{"compound": "L12 Pt3In", "space_group": "Pm-3m", "system": "Ca substituting for In, 1 in 8", "method": "rMS-RPBEl", "remark": "doubtful: it includes the strain energy of another functional's geometry", "substitution energy [eV]": -0.31}
{"compound": "RbAuC2", "space_group": "P4/mmm", "system": "Ba substituting for Rb, 1 in 8", "method": "DFT (r2SCAN)", "substitution energy [eV]": -0.97}
{"compound": "Ca₂In₈Sn", "space_group": "Cmmm", "system": "Hf on the Ca site, 1 in 6", "method": "r2SCAN+SOC", "remark": "doubtful: it includes the strain energy of another functional's geometry", "substitution energy [eV]": 1.23}
{"compound": "Hf₂S₄Se₂Zr", "space_group": "P3m1", "system": "As on the Se site (next to 3 Hf), 1 in 8", "method": "r2SCAN+D3(BJ)", "substitution energy [eV]": 2.46}
{"compound": "AuGa₄Ge₃Sr₂", "space_group": "P4̄m2", "system": "Cd on the Au site, 1 in 4", "method": "PET-OMAD-S (machine-learned potential)", "substitution energy [eV]": 0.81}
{"compound": "Ir₂Si", "space_group": "Pnma", "system": "Co on the Ir site (site 1 of 2), 1 in 16", "method": "MS0", "remark": "doubtful: it includes the strain energy of another functional's geometry", "substitution energy [eV]": -0.04}
{"compound": "Ca2SbAt", "space_group": "R-3m", "system": "Br substituting for At, 1 in 7", "method": "DFT (r2SCAN)", "substitution energy [eV]": -0.51}
{"compound": "Co₂Ge₂Ni", "space_group": "Pmma", "system": "In on the Ge site (9-fold site), 1 in 12", "method": "hybrid DFT (HSE06)", "remark": "doubtful: it includes the strain energy of another functional's geometry", "substitution energy [eV]": 0.97}
{"compound": "SiSn", "space_group": "Cm", "system": "Al on the Sn site (site 5 of 5), 1 in 15", "method": "PET-OMat-S (machine-learned potential)", "substitution energy [eV]": 0.10}
{"compound": "AsCu₃S₂Se₂", "space_group": "Fmm2", "system": "Sb on the As site, 1 in 4", "method": "DFT-PBEsol", "substitution energy [eV]": -0.15}
{"compound": "Ba2AuSb", "space_group": "P4/mmm", "system": "Sr substituting for Ba, 1 in 16", "method": "PET-OMAD-S (machine-learned potential)", "substitution energy [eV]": -0.01}
{"compound": "Al₂LaSc", "space_group": "Fm3̄m", "system": "Y on the Sc site, 1 in 8", "method": "hybrid DFT (HSE06)", "substitution energy [eV]": -0.08}
{"compound": "MgO₆Pd₃", "space_group": "Cmmm", "system": "Na on the Mg site, 1 in 4", "method": "r2SCAN+D3(BJ)-ATM", "substitution energy [eV]": 3.42}
{"compound": "H₂O₅SeV", "space_group": "P1̄", "system": "S on the O site (next to 1 Se and 2 V), 1 in 20", "method": "HSE06+D3(BJ)", "remark": "doubtful: it includes the strain energy of another functional's geometry", "substitution energy [eV]": 2.71}
{"compound": "As₃P₂SbSc₆", "space_group": "P1̄", "system": "Te on the As site (site 1 of 2), 1 in 9", "method": "SevenNet-0 (machine-learned potential)", "substitution energy [eV]": 0.24}
{"compound": "AgCu₅P", "space_group": "P4/mmm", "system": "O on the P site, 1 in 4", "method": "DFT-PBEsol", "substitution energy [eV]": 0.48}
{"compound": "As₄Ga₅InP₂", "space_group": "Pmm2", "system": "Hg on the Ga site (site 1 of 5), 1 in 10", "method": "r2SCAN+rVV10", "remark": "doubtful: it includes the strain energy of another functional's geometry", "substitution energy [eV]": 1.91}
{"compound": "B8 magnesium telluride", "system": "Ca on the Mg site, 1 in 24", "method": "PET-MAD-S 1.6 (machine-learned potential)", "substitution energy [eV]": -1.59}
{"compound": "Al₃Ga₂N₄P", "space_group": "I4̄m2", "system": "Si on the N site (next to 4 Al), 1 in 20", "method": "SevenNet-l3i5 (machine-learned potential)", "substitution energy [eV]": 6.88}
{"compound": "AsGa₃P₂", "space_group": "P3m1", "system": "Si on the Ga site (site 4 of 6), 1 in 18", "method": "DFT (LDA)", "remark": "doubtful: it includes the strain energy of another functional's geometry", "substitution energy [eV]": 1.24}
{"compound": "HMgNa₃O₈P₂", "space_group": "P1̄", "system": "Si on the P site, 1 in 6", "method": "hybrid DFT (HSE06)", "substitution energy [eV]": 2.02}
{"compound": "CdInGaO4", "space_group": "Cm", "system": "F substituting for O (next to 2 Cd, 1 Ga and 1 In), 1 in 16", "method": "MS-PBEl", "remark": "doubtful: it includes the strain energy of another functional's geometry", "substitution energy [eV]": -0.69}
{"compound": "fluorite-type nickel disilicide", "system": "Co on the Si site, 1 in 32", "method": "DFT-PBEsol", "remark": "doubtful", "substitution energy [eV]": -0.61}
{"compound": "Cd₄S₄SeZn", "space_group": "Imm2", "system": "Hg on the Cd site (site 4 of 4), 1 in 12", "method": "r2SCAN+D3(BJ)-ATM", "substitution energy [eV]": 1.19}
{"compound": "S₆SnTiZr", "space_group": "P3m1", "system": "Ta on the Ti site, 1 in 4", "method": "r2SCAN+D3(BJ)", "substitution energy [eV]": 0.85}
{"compound": "h-boron nitride", "system": "Pb on the B site, 1 in 24", "method": "DFT (r2SCAN)", "remark": "doubtful: it includes the strain energy of another functional's geometry", "substitution energy [eV]": 7.36}
{"compound": "CV2", "space_group": "P-3m1", "system": "Bi substituting for V, 1 in 18", "method": "hybrid DFT (HSE06)", "remark": "doubtful: it includes the strain energy of another functional's geometry", "substitution energy [eV]": 5.79}
{"compound": "BiHfMg", "space_group": "I4/mmm", "system": "Mo on the Hf site, 1 in 10", "method": "hybrid DFT (HSE06)", "substitution energy [eV]": 1.20}
{"compound": "L12 Pd₃Sn", "space_group": "Pm3̄m", "system": "Rh on the Sn site, 1 in 8", "method": "MACE-MPA-0 (machine-learned potential)", "substitution energy [eV]": 2.73}
{"compound": "CaMg2Au2", "space_group": "I4/mmm", "system": "Sr substituting for Ca, 1 in 5", "method": "hybrid DFT (HSE06)", "substitution energy [eV]": -0.04}
{"compound": "Ge₆SSeTe₄", "space_group": "P3m1", "system": "Cl on the S site, 1 in 4", "method": "MS2", "remark": "doubtful: it includes the strain energy of another functional's geometry", "substitution energy [eV]": 0.19}
{"compound": "AlAsGa₆P₆", "space_group": "R3m", "system": "In on the Ga site (site 3 of 6), 1 in 18", "method": "DFT-PBEsol", "substitution energy [eV]": 0.47}